Q: What does DFT-LDA give for BaRuCuGe2 in I-4m2?
A: The formation energy is -0.4 eV per atom.

Q: What does DFT (PBEsol) give for La2InCu in Fm-3m (remark: without LO-TO splitting)?
A: The highest zone-center phonon frequency is 123 cm⁻¹.

Q: What does sX-LDA give for ZrOsIrAl in F-43m (on the lattice of TiOsIrAl)?
A: The calculated band gap is 0.4 eV.

Task: estimate the LAK result for LaPdSi in P-6m2 (+2.4% uniaxial strain along [1-100]).
Answer: volume 23 Å³ per atom

Q: What does r2SCAN meta-GGA give for Fr2WOCl5 in I4mm (at 4 GPa)?
A: The lowest optical phonon at the zone centre (negative if imaginary) is 43.42 cm⁻¹.

Task: estimate the r2SCAN meta-GGA result for Zr4In2BC in P-3m1.
Answer: calculated band gap 0.0 eV

Task: estimate the r2SCAN meta-GGA result for GaB4N4Sb in Imm2 (remark: without LO-TO splitting).
Answer: highest zone-center phonon frequency 1105 cm⁻¹

Q: What does r2SCAN meta-GGA give for ordered La2Se2.75S0.25 in Pm?
A: The formation energy is -2.4 eV per atom.

Q: What does LDA+SOC give for MgSc2GeO6 in P-3m1 (-0.8% biaxial strain in the (0001) plane) (remark: without LO-TO splitting)?
A: The highest zone-center phonon frequency is 819 cm⁻¹.

Task: estimate the r2SCAN meta-GGA result for ordered Ba0.5Sr2.5SiO5 in Fmm2 (-3.6% biaxial strain in the (001) plane, other dimensions held).
Answer: mean distance to the nearest neighbour 1.999 Å, shortest distance from Si to its first shell of neighbours 1.614 Å and longest distance from Si to its first shell of neighbours 1.627 Å

Q: What does HSE06 hybrid DFT give for CsK2ScP2O8 in P-3m1?
A: The calculated smallest direct gap is 6.310 eV.

Q: What does r2SCAN meta-GGA give for Ce6Ga2ON in Fm-3m?
A: The density of states within about 0.4 eV of the Fermi level is 1.532 states/eV per atom, the spin polarisation near the Fermi level is 56.38 % and the largest spin moment on one atom is 0.848 μB.

Q: What does HSE06 hybrid DFT give for Fr2KYCl6 in Fm-3m (remark: doubtful)?
A: The hole mass (harmonic mean over directions) is 2.452 m_e.

Q: What does r2SCAN meta-GGA give for Cs2SeCl4Br2 in I4/mmm?
A: The static dielectric constant is 7.

Q: What does r2SCAN meta-GGA give for ordered BaTe0.2Se0.8 in Immm?
A: The lowest optical phonon at the zone centre (negative if imaginary) is 46.48 cm⁻¹, the mean electronic relative permittivity is 4.885 and the long-wavelength refractive index (mean over directions) is 2.210.

As measured, Co (P63/mmc) has an ordered moment of 1.72 μB (for Co, 0 K, neutron diffraction).
Q: What does HSE06 hybrid DFT give for α-cobalt metal in P63/mmc (remark: doubtful: it relaxed to a cell whose proportions differ from the given one's by over 8%)?
A: The density of states within about 0.4 eV of the Fermi level is 0.639 states/eV per atom, the spin polarisation near the Fermi level is -64.94 % and the largest spin moment on one atom is 2.185 μB.

Task: estimate the DFT (PBEsol) result for Ag2HgCl2Br2 in C2.
Answer: volume 29 Å³ per atom

Q: What does r2SCAN meta-GGA give for Na2PbCdCl6 in R3?
A: The lattice constant a is 6.991 Å, the lattice constant c is 18.86 Å, the density is 3.610 g/cm³, the mean distance to the nearest neighbour is 2.691 Å, the shortest distance from Na to its first shell of neighbours is 2.735 Å and the longest distance from Na to its first shell of neighbours is 2.871 Å.

Task: estimate the SevenNet-l3i5 (machine-learned potential) result for ordered BaMg2PSb0.5As0.5 in I4mm.
Answer: bulk modulus 36 GPa

Task: estimate the RS-DDH result for BaMgGeSe4 in P4/nbm.
Answer: calculated smallest direct gap 3.255 eV

Task: estimate the DFT (PBEsol) result for NbSiP in P4/nmm.
Answer: volume 15 Å³ per atom

Q: What does DFT (PBEsol) give for LiCo2Si in Fm-3m (remark: without LO-TO splitting)?
A: The highest zone-center phonon frequency is 555 cm⁻¹.

Task: estimate the BEEF-vdW result for chromium diarsenide in P-6m2.
Answer: bulk modulus 91 GPa

Q: What does DFT (PBEsol) give for VPdS2 in R-3m?
A: The resistivity at 300 K is 18 μΩ cm.